the aqueous cleavage of the In-O bond of In(OH)2(H2O)-OIn(OH)2(H2O) (a cluster model of In2O3) by NH2OH (by its O), 3 further explicit waters, etchant at 1 mol/L, a path on which the metal first binds the new group | B3LYP-D4/C-PCM (remark: this method missed its lab check; the metal has fewer neighbors than in many solids, so may react far more easily than its film; the metal may hold too few waters; ωB97M-V's barriers on metals are below measured ones; forms with a further bridge, which can be much lower, were left out) | increase in Gibbs energy at 25 °C across the pair of points setting the barrier in ωB97M-V 47.5 kJ mol⁻¹